DFT results

[HSE06 on r2SCAN geometries] a-InGaZnO4 obtained at a quenching rate of 3 K ps⁻¹, O atom (bonded to 2 In, 1 Ga and 1 Zn; to 2 In and 1 Ga without the defect; 2.52 Å from the defect) at interstitial H (charge -1; as a hydroxyl; nearest metals Zn at 2.5 Å, Ga at 2.7 Å, Ga at 2.8 Å, Zn at 2.8 Å and In at 2.9 Å) (remark: such values missed their lab check; a learned potential made the glass; metals trap two of the electrons, and in HSE06 such forms are almost never as stable as charge +1): ¹⁷O quadrupole coupling constant (C_Q) = 2.59 MHz